Calculated properties

## bixbyite In2O3 (Ia-3), diffusion of interstitial As, path: the lowest for long-range travel, charge +3
r²SCAN results
remark: a rival form or path lies close; it may have changed its form; not checked against measurements
migration barrier at -2% biaxial strain in the (001) plane in the most favourable orientation: 1.719 eV
migration barrier at +2% biaxial strain in the (001) plane in the most favourable orientation: 1.608 eV